DFT results

Task: estimate the HSE06 (relaxed in HSE06) result for chlorine incorporated in place of oxygen in an amorphous oxide of In, Ga and Zn in the atomic ratio 1:1:4 (site-averaged, Fermi level at the conduction band minimum (n-type limit), ½Cl2 and ½O2 references) (remark: a learned potential made the glass; not checked against measurements).
Answer: energy required to form the defect in charge state +1 1.51 eV